Simulation summary

formula & symmetry & method & electronic density of states at the Fermi level N(E$_{F}$) [per eV per atom] \\
\hline
Zr$_{3}$Rh$_{2}$Ag & P4/mmm, #123 & r2SCAN meta-GGA & 0.86 \\
Zr$_{3}$Au$_{2}$Zn$_{4}$ & C2/m, #12 & r2SCAN meta-GGA & 0.57 \\
RhIr$_{3}$Al$_{4}$ & I4/mmm, #139 & r2SCAN meta-GGA & 0.27 \\
La$_{2}$Ni$_{2}$In$_{3}$ & C2/m, #12 & r2SCAN meta-GGA & 0.70 \\
KCoNpS$_{3}$ & P2$_{1}$/m, #11 & r2SCAN meta-GGA & 0.19 \\
ScRuRhAl & F-43m & r2SCAN meta-GGA & 0.58 \\
La$_{3}$Pt$_{8}$Ga & R3m, #160 & r2SCAN meta-GGA & 0.61 \\
ZrTi2AuC & P4/mmm & r2SCAN meta-GGA & 0.40 \\
CaMnAl9 & P63/mmc & r2SCAN meta-GGA & 0.38 \\
NiAu$_{2}$Bi$_{4}$ & R$\bar{3}$m, #166 & r2SCAN+rVV10 & 0.52 \\
Y4InS2 & Cmcm & r2SCAN+rVV10 & 0.61 \\
Ta10Ge7 & P-31m & r2SCAN meta-GGA & 0.46 \\
VAu$_{2}$ & Immm, #71 & r2SCAN meta-GGA & 0.44 \\
CaPt$_{4}$Bi$_{12}$ & Im$\bar{3}$, #204 & r2SCAN+rVV10 & 0.51 \\
V6CoRh5 & Immm & r2SCAN meta-GGA & 0.94 \\
La$_{2}$Zn$_{4}$GaSi$_{3}$ & P$\bar{4}$m2, #115 & r2SCAN meta-GGA & 0.21 \\
La$_{2}$Pd$_{4}$In$_{3}$ & Cmce, #64 & r2SCAN meta-GGA & 0.63 \\
BaSrZn$_{5}$ & Pnma, #62 & r2SCAN meta-GGA & 0.41 \\
NbMnNi$_{6}$ & P4/mmm, #123 & r2SCAN meta-GGA & 0.53 \\
Fe3(PO4)4 & P21/c & r2SCAN+U & 0.23 \\
WCr$_{2}$Pt$_{8}$ & Immm, #71 & r2SCAN meta-GGA & 0.54 \\
LaYPd$_{2}$ & P2$_{1}$/m, #11 & r2SCAN meta-GGA & 0.69 \\
TiFe$_{4}$Pt & F$\bar{4}$3m, #216 & r2SCAN meta-GGA & 0.95 \\
YNiZn$_{4}$ & P$\bar{6}$m2, #187 & r2SCAN meta-GGA & 0.51 \\
GaRh$_{3}$O$_{6}$ & P2/m, #10 & r2SCAN meta-GGA & 0.20 \\
BaAu$_{4}$Ge$_{3}$ & P4/mmm, #123 & r2SCAN meta-GGA & 0.41 \\
La$_{8}$PdGa$_{2}$ & C2/m, #12 & r2SCAN meta-GGA & 0.76 \\
Cl2 Cs6 Pt1 & Pnnm & r2SCAN+rVV10 & 0.14 \\
V$_{4}$AuZnC$_{2}$ & P$\bar{6}$m2, #187 & r2SCAN meta-GGA & 0.45 \\
La2CoNi3 & R-3m & r2SCAN meta-GGA & 0.68 \\
La$_{2}$Rh$_{4}$ZnSn$_{3}$ & P$\bar{4}$m2, #115 & r2SCAN meta-GGA & 0.69 \\
YCu$_{6}$Ga$_{4}$ & P$\bar{6}$m2, #187 & r2SCAN meta-GGA & 0.31 \\